Computed values

At the DFT-PBE level, α-Ti (space group P63/mmc) (+1.5% biaxial strain in the (0001) plane) (remark: without LO-TO splitting) shows a top optical phonon of 192 cm⁻¹.
At the DFT-PBEsol level, MnLi$_2$N$_2$ (space group P$\bar{3}$m1, #164) (uniaxial strain ε = +0.75% along [1$\bar{1}$00]) (remark: without LO-TO splitting) shows a top optical phonon of 671 cm⁻¹.